Within r2SCAN+U, CuTi2O10P2 (P21/c) is found to have a main component Vzz of the EFG tensor at Cu of -19.7 ×10²¹ V/m², an asymmetry parameter η of the Cu EFG tensor of 0.18, an unsigned quadrupole coupling constant (QCC) of Cu of 105 MHz, a highest-frequency Cu NQR line of 52.7 MHz, a main component Vzz of the EFG tensor at Ti of -3.71 ×10²¹ V/m² and an asymmetry parameter η of the Ti EFG tensor of 0.84.
Co9HfSc2 (R-3m) was studied in DFT-r2SCAN, where its Bader volume averaged over Sc sites equals 10.4 Å^3, its Bader volume averaged over Hf sites equals 14.2 Å^3 and its Bader volume averaged over Co sites equals 13.6 Å^3.
Mn2CaSr4O6S2 (P-4m2) was studied in DFT-HSE06, where its theoretical electronic band gap equals 0.76 eV.
Tb2Pd2Sn (P4/mbm) was studied in DFT-r2SCAN, where its E_f equals -0.99 eV atom⁻¹.